Calculated properties

With harmonic transition-state theory on r2SCAN+rVV10//rev-vdW-DF2, we obtain for the conversion of adsorbed Hf(NH2)I2 to adsorbed Hf(HI)(NH)I on the Hf/N-terminated HfN(100) surface (remark: the same calculation in rev-vdW-DF2 missed its lab check on barriers; the program warned about an electronic state) a log10 of the forward rate constant in s⁻¹ (200 °C) of -11.4, a log10 of the forward rate constant in s⁻¹ (300 °C) of -7.0, a log10 of the forward rate constant in s⁻¹ (400 °C) of -3.9 and a log10 of the backward rate constant in s⁻¹ (300 °C) of 11.3.
With ωB97M-V/SMD//B3LYP-D4, we obtain for the aqueous cleavage of the Sn-O bond of Sn(OH)3-OGa(OH)2(H2O) (a cluster model of an oxide of In, Ga, Zn or Sn, such as IGZO or ITO) by HCl (via initial addition of the incoming ligand to the metal, 1 M etchant as a preformed complex, 3 added explicit waters) (remark: this method missed its lab check; the metal has fewer neighbors than in many solids, so may react far more easily than its film; the metal may hold too few waters; ωB97M-V's barriers on metals are below measured ones; forms with a further bridge, which can be much lower, were left out) a gas-phase electronic part of the Gibbs energy barrier at 25 °C of 56.7 kJ/mol, a continuum solvation part of the Gibbs energy barrier at 25 °C of -3.7 kJ/mol, a zero-point part of the Gibbs energy barrier at 25 °C of -2.5 kJ/mol, a thermal enthalpy part of the Gibbs energy barrier at 25 °C of -1.9 kJ/mol and an entropic (-TΔS) part of the Gibbs energy barrier at 25 °C of 3.3 kJ/mol.
Calculations on the reaction [C2H3O2]H* + Hf(NMe2)4 → [C2H3O2]Hf(NMe2)3* + HNMe2 (Hf(NMe2)4 = tetrakis(dimethylamido)hafnium) at a full inhibitor layer of acetic acid (bound by AcOH + OH* → C2H3O2* + H2O; 3.9 per nm²), less one molecule per cell, on amorphous Ta2O5 with 4.7×10¹⁴ OH/cm² (cell footprint 1.27 nm², gas pressure set to 10 Pa) with transition-state theory on r2SCAN+rVV10 (remark: not checked against measurements; one patch of a glass that a learned potential made; the slab has a lower form; with estimated vibrations) yield a log10 of the prefactor of the reaction from the adsorbed state in s⁻¹ (250 °C) of 13.1 and a log10 of the rate constant of the reaction from the adsorbed state in s⁻¹ (250 °C) of 10.1.
Calculations on gaseous Ga(OCH3)3 with r2SCAN+rVV10 yield a dimerisation energy (per dimer, negative if bound) of -2.20 eV.